Computed values

Task: estimate the r2SCAN on r2SCAN+rVV10 geometries result for a freestanding (-111)-oriented monoclinic ZrO2 (P21/c) thin film with a thickness of 6 cation layers (bare, doped with 1 Al for Zr and 1 interstitial H per 44 Å² cell, dopants in the middle layers) (remark: not checked against measurements).
Answer: solution energy E_sol of Al from corundum and H2O, with release of monoclinic ZrO2 1.117 eV per Al and size of the change in the vacuum-level discontinuity caused by doping 0.22 eV

Task: estimate the one-shot HSE06 on r2SCAN+rVV10 orbitals and geometries result for an unsupported (100) nanosheet comprising 6 cationic layers of orthorhombic Pca21-HfO2 (polar axis c, 1×2 cell, bare, doped with 1 Al for Hf and 1 interstitial H per 51 Å² cell, dopants in the middle layers) (remark: not checked against measurements; the doped film is only metastable).
Answer: solution energy E_sol of Al from corundum and H2O, with release of monoclinic HfO2 0.563 eV per Al